Sc<sub>2</sub>Au in Pnma, element: Au by PBEsol, harmonic -> DFT-PBEsol per-axis ⟨u²⟩^(1/2) of Au at T = 298 K 0.093 Å
Zr<sub>3</sub>Ag<sub>4</sub>Zn<sub>2</sub> in Cccm by r²SCAN -> bulk modulus B 113 GPa
Ba<sub>3</sub>Al<sub>2</sub>N<sub>4</sub> in Pnna by Boltzmann equation in r2SCAN -> fraction of the phonon thermal conductivity carried by interband tunneling at 300 K (r2SCAN BTE) 16.15 %, r2SCAN Boltzmann-transport lattice thermal conductivity anisotropy (highest/lowest direction) at 300 K 3.28, κ<sub>lat</sub> along the lowest-conductivity axis (T = 300 K, r²SCAN) 1.69 W/mK, mean relative phonon linewidth at 300 K (BTE, r2SCAN) 1.96 %, isotropic average of the lattice thermal conductivity tensor at 300 K (Boltzmann transport, r2SCAN meta-GGA) 3.00 W/mK
Sb<sub>4</sub>Te<sub>3</sub>Se<sub>3</sub> in Cm by r2SCAN+rVV10 -> shear modulus μ 20 GPa, modulus of elasticity 50 GPa